## tetragonal MnNi2Al3 (space group P4/mmm), (110) slab, 5.9 Å film
HSE12 results
DOS near E_F (about ±0.2 eV): 0.257 states/eV per atom
spin polarization near the Fermi level: -17.39 %
maximum local spin moment: 4.091 μB

## cubic Ti6Sn2O (space group Fm-3m)
r2SCAN meta-GGA results
DOS near E_F (about ±0.2 eV): 1.231 states/eV per atom

## Y2GeAs, film, in (010) orientation,, about 11 Å thick (on the ordered crystal's own axes)
optB86b-vdW results
DOS near E_F (about ±0.2 eV): 0.479 states/eV per atom

## orthorhombic TaMoTe4 (space group Pmn21), 2D slab, 1 layer
r2SCAN+SOC results
DOS near E_F (about ±0.2 eV): 0.297 states/eV per atom

## tetragonal Pd3CuIn2 (space group P4/mmm), (101) slab, 9.2 Å film
r2SCAN+SOC results
DOS near E_F (about ±0.2 eV): 0.411 states/eV per atom

## monoclinic Au4Ag3Sn2 (space group C2/m), (100) slab, 13.1 Å film
DFT (PBEsol) results
DOS near E_F (about ±0.2 eV): 0.323 states/eV per atom

## Fe4Al3, film, in (001) orientation,, about 10 Å thick ({100} on the underlying cubic axes), with In for the outermost Al
r2SCAN meta-GGA results
DOS near E_F (about ±0.2 eV): 0.620 states/eV per atom
spin polarization near the Fermi level: -31.86 %
maximum local spin moment: 2.705 μB

## CaMgYZn (space group F-43m), (110) surface, 7.8 Å film
r2SCAN+SOC results
DOS near E_F (about ±0.2 eV): 1.036 states/eV per atom

## monoclinic Hf3ZrC2N2 (space group C2/m), (010) slab, 6.5 Å film
HSE06 hybrid DFT results
DOS near E_F (about ±0.2 eV): 0.457 states/eV per atom

## Cr2AlC (space group R3m)
r2SCAN meta-GGA results
DOS near E_F (about ±0.2 eV): 0.756 states/eV per atom
average electron speed at the Fermi level: 2.753 10⁵ m/s

## tetragonal PdFeOTe (space group P4/nmm), (101) slab, 3.5 Å film
PBEsol+SOC results
remark: doubtful: the cells may differ in a second way, such as a distortion that only some of them made, so their differences needn't come from the stated change
DOS near E_F (about ±0.2 eV): 0.869 states/eV per atom
maximum local spin moment: 2.994 μB

## tetragonal Ba2Cd (space group I4/mmm)
HISS results
DOS near E_F (about ±0.2 eV): 0.881 states/eV per atom
average electron speed at the Fermi level: 4.833 10⁵ m/s